DFT results

crystal, space group, case, theory, result
AuCu5I6, P3m1, -2% isotropic strain within the (11-20) plane, GFN1-xTB (tight binding), elastic strain energy 5.574 meV atom⁻¹; half-trace of the in-plane stress tensor (compression negative) -1.443 GPa
ordered Zr0.5Ti0.5S2, P-3m1, "+3.6% shear, axes [0001] and [1-100]", MACE-MPA-0+D3(BJ) (machine-learned potential), elastic strain energy 0.592 meV atom⁻¹; shear stress 0.259 GPa
C14 Laves phase TiFe2, P63/mmc, +3.6% uniaxial strain along [0001], SevenNet-l3i5 (machine-learned potential), elastic strain energy 6.406 meV atom⁻¹; uniaxial stress σ (positive in tension) 4.604 GPa
CuAl2-type Zr2Ni, -, +1.6% isotropic strain within the (001) plane, MACE-MPA-0 (machine-learned potential), elastic strain energy 5.503 meV atom⁻¹; half-trace of the in-plane stress tensor (compression negative) 2.925 GPa
ordered MoS1.75Se0.25, Cm, "+1.6% (100) biaxial strain, out-of-plane dimension fixed", r2SCAN+D3(BJ), elastic strain energy 7.615 meV atom⁻¹; half-trace of the in-plane stress tensor (compression negative) 4.301 GPa
silicon dioxide, Ama2, "+2% (100) biaxial strain, out-of-plane dimension fixed", DFT-PBEsol, elastic strain energy 1.692 meV atom⁻¹; half-trace of the in-plane stress tensor (compression negative) 1.248 GPa
Ga2InBAs4, Pm, "+3.6% (001) biaxial strain, out-of-plane dimension fixed", DFT (r2SCAN), elastic strain energy 30.38 meV atom⁻¹; half-trace of the in-plane stress tensor (compression negative) 5.694 GPa
GeSi2O6, C222, "+2.4% (001) biaxial strain, out-of-plane dimension fixed", CHGNet 0.3.0 (machine-learned potential), elastic strain energy 11.28 meV atom⁻¹; half-trace of the in-plane stress tensor (compression negative) 4.920 GPa